Within HSE06 + Boltzmann transport with a constant relaxation time, LaNi (space group Cmcm, orthorhombic) (crystal structure from r2SCAN, cell edges a, c, b in order of increasing length) (remark: the same calculation in r2SCAN missed its lab check on Hall coefficients for a constant mean free path; so anisotropic that a polycrystal's value can lie far from the mean) is found to have a low-field Hall coefficient R_0 for H ∥ a at T = 295 K of -2.69 ×10⁻¹⁰ m³/C, an ordinary low-field Hall coefficient R_H for B ∥ b at 295 K (negative for electrons) of 0.132 ×10⁻¹⁰ m³/C, a low-field ordinary Hall coefficient R_H at 295 K for B ∥ c of -1.06 ×10⁻¹⁰ m³/C and an orientationally averaged weak-field ordinary Hall coefficient at 295 K of -1.21 ×10⁻¹⁰ m³/C.

Within r2SCAN with spin–orbit coupling + Boltzmann transport with a constant relaxation time, TaIr (space group Pmma) (r2SCAN structure, axes b < c < a) (remark: the same calculation in r2SCAN missed its lab check on Hall coefficients for a constant mean free path; a component's sign depends on the scattering that is assumed) is found to have a low-field Hall coefficient R_0 for H ∥ a at T = 295 K of 0.751 ×10⁻¹⁰ m³/C, an ordinary low-field Hall coefficient R_H for B ∥ b at 295 K (negative for electrons) of 0.679 ×10⁻¹⁰ m³/C, a low-field ordinary Hall coefficient R_H at 295 K for B ∥ c of 0.794 ×10⁻¹⁰ m³/C and an orientationally averaged weak-field ordinary Hall coefficient at 295 K of 0.741 ×10⁻¹⁰ m³/C.

Within r2SCAN + Boltzmann transport with a constant relaxation time, C15 LuRh2 (space group Fd-3m) (r2SCAN structure) (remark: this method missed its lab check on Hall coefficients for a constant mean free path) is found to have an ordinary low-field Hall coefficient R_H at 295 K (negative for electrons) of 0.486 ×10⁻¹⁰ m³/C.

A15 Mo₃Sn (space group Pm-3n, cubic) (crystal structure from r2SCAN) was studied in LAK + Boltzmann transport with a constant relaxation time (remark: the same calculation in r2SCAN missed its lab check on Hall coefficients for a constant mean free path; the mean Hall coefficient's sign depends on the scattering that is assumed), where its ordinary low-field Hall coefficient R_H at 295 K (negative for electrons) equals 0.833 ×10⁻¹⁰ m³/C.

Ca₂Pt₂Cd (space group Immm, orthorhombic) (structure optimized with r2SCAN, axes chosen so that c > b > a) was studied in r2SCAN with spin–orbit coupling + Boltzmann transport with a constant mean free path (remark: the same calculation in r2SCAN missed its lab check), where its low-field Hall coefficient R_0 for H ∥ a at T = 295 K equals -0.875 ×10⁻¹⁰ m³/C, its ordinary low-field Hall coefficient R_H for B ∥ b at 295 K (negative for electrons) equals -2.51 ×10⁻¹⁰ m³/C, its low-field ordinary Hall coefficient R_H at 295 K for B ∥ c equals -1.97 ×10⁻¹⁰ m³/C and its orientationally averaged weak-field ordinary Hall coefficient at 295 K equals -1.78 ×10⁻¹⁰ m³/C.

CaAuSn (space group Imm2, orthorhombic) (structure optimized with r2SCAN, axes chosen so that c > b > a) was studied in LAK + Boltzmann transport with a constant mean free path (remark: the same calculation in r2SCAN missed its lab check; a component's sign depends on the scattering that is assumed; so anisotropic that a polycrystal's value can lie far from the mean), where its low-field Hall coefficient R_0 for H ∥ a at T = 295 K equals -4.78 ×10⁻¹⁰ m³/C, its ordinary low-field Hall coefficient R_H for B ∥ b at 295 K (negative for electrons) equals 15.7 ×10⁻¹⁰ m³/C, its low-field ordinary Hall coefficient R_H at 295 K for B ∥ c equals -11.8 ×10⁻¹⁰ m³/C and its orientationally averaged weak-field ordinary Hall coefficient at 295 K equals -0.295 ×10⁻¹⁰ m³/C.

LaAlSi₂ (space group P-3m1, trigonal) (crystal structure from r2SCAN) was studied in r2SCAN + Boltzmann transport with a constant mean free path (remark: this method missed its lab check; so anisotropic that a polycrystal's value can lie far from the mean), where its low-field Hall coefficient R_0 for H ∥ a at T = 295 K equals -10.5 ×10⁻¹⁰ m³/C, its low-field ordinary Hall coefficient R_H at 295 K for B ∥ c equals -11.5 ×10⁻¹⁰ m³/C and its orientationally averaged weak-field ordinary Hall coefficient at 295 K equals -10.9 ×10⁻¹⁰ m³/C.

hcp Cd (crystal structure from r2SCAN) was studied in LAK + Boltzmann transport with a constant mean free path (remark: the same calculation in r2SCAN missed its lab check; the mean Hall coefficient's sign depends on the scattering that is assumed), where its low-field Hall coefficient R_0 for H ∥ a at T = 295 K equals -0.154 ×10⁻¹⁰ m³/C, its low-field ordinary Hall coefficient R_H at 295 K for B ∥ c equals 4.79 ×10⁻¹⁰ m³/C and its orientationally averaged weak-field ordinary Hall coefficient at 295 K equals 1.50 ×10⁻¹⁰ m³/C.

Within r2SCAN + Boltzmann transport with electron-phonon scattering, LiGa (space group Fd-3m, cubic) (remark: this method missed its lab check on Hall coefficients for a constant mean free path) is found to have an ordinary low-field Hall coefficient R_H at 295 K (negative for electrons) of 174 ×10⁻¹⁰ m³/C and a phonon-limited Hall mobility μ_H at 295 K of 460 cm² V⁻¹ s⁻¹.

TlCu₆S₄ (space group I4/mmm, tetragonal) (crystal structure from r2SCAN) was studied in r2SCAN with spin–orbit coupling + Boltzmann transport with a constant mean free path (remark: the same calculation in r2SCAN missed its lab check; so anisotropic that a polycrystal's value can lie far from the mean), where its low-field Hall coefficient R_0 for H ∥ a at T = 295 K equals 5.90 ×10⁻¹⁰ m³/C, its low-field ordinary Hall coefficient R_H at 295 K for B ∥ c equals 9.92 ×10⁻¹⁰ m³/C and its orientationally averaged weak-field ordinary Hall coefficient at 295 K equals 7.24 ×10⁻¹⁰ m³/C.

Within PBEsol + Boltzmann transport with a constant relaxation time, LaPd₂Ga (space group Pnma, orthorhombic) (r2SCAN-relaxed structure, c < b < a) (remark: the same calculation in r2SCAN missed its lab check on Hall coefficients for a constant mean free path; a component's sign depends on the scattering that is assumed) is found to have a low-field Hall coefficient R_0 for H ∥ a at T = 295 K of 3.97 ×10⁻¹⁰ m³/C, an ordinary low-field Hall coefficient R_H for B ∥ b at 295 K (negative for electrons) of 1.07 ×10⁻¹⁰ m³/C, a low-field ordinary Hall coefficient R_H at 295 K for B ∥ c of 4.39 ×10⁻¹⁰ m³/C and an orientationally averaged weak-field ordinary Hall coefficient at 295 K of 3.15 ×10⁻¹⁰ m³/C.

Within r2SCAN + Boltzmann transport with a constant mean free path, rock salt YS (space group Fm-3m, cubic) (crystal structure from r2SCAN) (remark: this method missed its lab check) is found to have an ordinary low-field Hall coefficient R_H at 295 K (negative for electrons) of -2.10 ×10⁻¹⁰ m³/C.

Within LAK + Boltzmann transport with a constant relaxation time, Ta₂Se₈I (space group I422, tetragonal) (crystal structure from r2SCAN) (remark: the same calculation in r2SCAN missed its lab check on Hall coefficients for a constant mean free path; without dispersion, so weakly bound layers or chains may lie too far apart; the mean Hall coefficient's sign depends on the scattering that is assumed; may not be converged; so anisotropic that a polycrystal's value can lie far from the mean; numerically unsure, as it hardly conducts in one direction) is found to have a low-field Hall coefficient R_0 for H ∥ a at T = 295 K of 16.1 ×10⁻¹⁰ m³/C, a low-field ordinary Hall coefficient R_H at 295 K for B ∥ c of -164 ×10⁻¹⁰ m³/C and an orientationally averaged weak-field ordinary Hall coefficient at 295 K of -44.1 ×10⁻¹⁰ m³/C.

Y2Ru3Ge5 (space group Ibam) (r2SCAN structure, axes c < a < b) was studied in LAK + Boltzmann transport with a constant mean free path (remark: the same calculation in r2SCAN missed its lab check; the mean Hall coefficient's sign depends on the scattering that is assumed; so anisotropic that a polycrystal's value can lie far from the mean), where its low-field Hall coefficient R_0 for H ∥ a at T = 295 K equals -12.6 ×10⁻¹⁰ m³/C, its ordinary low-field Hall coefficient R_H for B ∥ b at 295 K (negative for electrons) equals 5.21 ×10⁻¹⁰ m³/C, its low-field ordinary Hall coefficient R_H at 295 K for B ∥ c equals 0.938 ×10⁻¹⁰ m³/C and its orientationally averaged weak-field ordinary Hall coefficient at 295 K equals -2.15 ×10⁻¹⁰ m³/C.

SnNbS₂ (space group P6₃/mmc, hexagonal) (crystal structure from r2SCAN) was studied in HSE06 + Boltzmann transport with a constant mean free path (remark: the same calculation in r2SCAN missed its lab check; the mean Hall coefficient's sign depends on the scattering that is assumed; so anisotropic that a polycrystal's value can lie far from the mean), where its low-field Hall coefficient R_0 for H ∥ a at T = 295 K equals -0.749 ×10⁻¹⁰ m³/C, its low-field ordinary Hall coefficient R_H at 295 K for B ∥ c equals -1.33 ×10⁻¹⁰ m³/C and its orientationally averaged weak-field ordinary Hall coefficient at 295 K equals -0.942 ×10⁻¹⁰ m³/C.

Within LAK + Boltzmann transport with a constant relaxation time, MAX-phase V₂GaC (crystal structure from r2SCAN) (remark: the same calculation in r2SCAN missed its lab check on Hall coefficients for a constant mean free path) is found to have a low-field Hall coefficient R_0 for H ∥ a at T = 295 K of -3.28 ×10⁻¹⁰ m³/C, a low-field ordinary Hall coefficient R_H at 295 K for B ∥ c of 0.118 ×10⁻¹⁰ m³/C and an orientationally averaged weak-field ordinary Hall coefficient at 295 K of -2.15 ×10⁻¹⁰ m³/C.

Lu₃Ru₂Ge₃ (space group Cmcm, orthorhombic) (structure optimized with r2SCAN, axes chosen so that c > b > a) was studied in r2SCAN with spin–orbit coupling + Boltzmann transport with a constant mean free path (remark: the same calculation in r2SCAN missed its lab check; so anisotropic that a polycrystal's value can lie far from the mean), where its low-field Hall coefficient R_0 for H ∥ a at T = 295 K equals 4.45 ×10⁻¹⁰ m³/C, its ordinary low-field Hall coefficient R_H for B ∥ b at 295 K (negative for electrons) equals 7.26 ×10⁻¹⁰ m³/C, its low-field ordinary Hall coefficient R_H at 295 K for B ∥ c equals 8.51 ×10⁻¹⁰ m³/C and its orientationally averaged weak-field ordinary Hall coefficient at 295 K equals 6.74 ×10⁻¹⁰ m³/C.

HfNiAl (space group P-62m, hexagonal) (crystal structure from r2SCAN) was studied in HSE06 + Boltzmann transport with a constant mean free path (remark: the same calculation in r2SCAN missed its lab check; so anisotropic that a polycrystal's value can lie far from the mean), where its low-field Hall coefficient R_0 for H ∥ a at T = 295 K equals 2.69 ×10⁻¹⁰ m³/C, its low-field ordinary Hall coefficient R_H at 295 K for B ∥ c equals 139 ×10⁻¹⁰ m³/C and its orientationally averaged weak-field ordinary Hall coefficient at 295 K equals 48.2 ×10⁻¹⁰ m³/C.

LuPt (space group Pnma, orthorhombic) (r²SCAN geometry, b < c < a setting) was studied in r2SCAN + Boltzmann transport with a constant relaxation time (remark: this method missed its lab check on Hall coefficients for a constant mean free path; a component's sign depends on the scattering that is assumed), where its low-field Hall coefficient R_0 for H ∥ a at T = 295 K equals 0.655 ×10⁻¹⁰ m³/C, its ordinary low-field Hall coefficient R_H for B ∥ b at 295 K (negative for electrons) equals 1.15 ×10⁻¹⁰ m³/C, its low-field ordinary Hall coefficient R_H at 295 K for B ∥ c equals 1.60 ×10⁻¹⁰ m³/C and its orientationally averaged weak-field ordinary Hall coefficient at 295 K equals 1.14 ×10⁻¹⁰ m³/C.

Within LAK + Boltzmann transport with a constant relaxation time, CaPdIn₂ (space group Cmcm, orthorhombic) (crystal structure from r2SCAN, cell edges a, c, b in order of increasing length) (remark: the same calculation in r2SCAN missed its lab check on Hall coefficients for a constant mean free path; a component's sign depends on the scattering that is assumed) is found to have a low-field Hall coefficient R_0 for H ∥ a at T = 295 K of -0.595 ×10⁻¹⁰ m³/C, an ordinary low-field Hall coefficient R_H for B ∥ b at 295 K (negative for electrons) of 3.34 ×10⁻¹⁰ m³/C, a low-field ordinary Hall coefficient R_H at 295 K for B ∥ c of 1.18 ×10⁻¹⁰ m³/C and an orientationally averaged weak-field ordinary Hall coefficient at 295 K of 1.31 ×10⁻¹⁰ m³/C.

α-ThSi2-type LaGe₂ (crystal structure from r2SCAN) was studied in r2SCAN with spin–orbit coupling + Boltzmann transport with a constant mean free path (remark: the same calculation in r2SCAN missed its lab check), where its low-field Hall coefficient R_0 for H ∥ a at T = 295 K equals -3.34 ×10⁻¹⁰ m³/C, its low-field ordinary Hall coefficient R_H at 295 K for B ∥ c equals -12.2 ×10⁻¹⁰ m³/C and its orientationally averaged weak-field ordinary Hall coefficient at 295 K equals -6.31 ×10⁻¹⁰ m³/C.

Nb3Rh (space group Pm-3n) (r2SCAN structure) was studied in r2SCAN + Boltzmann transport with a constant relaxation time (remark: this method missed its lab check on Hall coefficients for a constant mean free path), where its ordinary low-field Hall coefficient R_H at 295 K (negative for electrons) equals -0.021 ×10⁻¹⁰ m³/C.

Within LAK + Boltzmann transport with a constant relaxation time, CaGaN (space group P4/nmm, tetragonal) (crystal structure from r2SCAN) (remark: the same calculation in r2SCAN missed its lab check on Hall coefficients for a constant mean free path; so anisotropic that a polycrystal's value can lie far from the mean) is found to have a low-field Hall coefficient R_0 for H ∥ a at T = 295 K of -10.2 ×10⁻¹⁰ m³/C, a low-field ordinary Hall coefficient R_H at 295 K for B ∥ c of -0.676 ×10⁻¹⁰ m³/C and an orientationally averaged weak-field ordinary Hall coefficient at 295 K of -7.03 ×10⁻¹⁰ m³/C.

La4RuCd (space group F-43m) (r2SCAN structure) was studied in LAK + Boltzmann transport with a constant relaxation time (remark: the same calculation in r2SCAN missed its lab check on Hall coefficients for a constant mean free path), where its ordinary low-field Hall coefficient R_H at 295 K (negative for electrons) equals -10.3 ×10⁻¹⁰ m³/C.